Computed values

| crystal | space group | system | method | result |
|---|---|---|---|---|
| ScAlP2 | P3m1 | (11-20) surface, 8.0 Å film | PET-OMat-S (machine-learned potential) | surface energy 0.71 J/m2 |
| Mg4AlSb | R-3m | Li_{Mg} (10-fold site), 1 in 16 | GGA-PBEsol | substitution energy -0.13 eV |
| Sn2GeSi | P3m1 | Sb_{Si} (next to 4 Sn), 1 in 8 | SevenNet-l3i5 (machine-learned potential) | substitution energy 0.07 eV |
| gallium metaphosphate (GaP3O9) | Cc | - | GGA-PBE | mean distance from Ga to its 6 nearest neighbours 1.983 Å |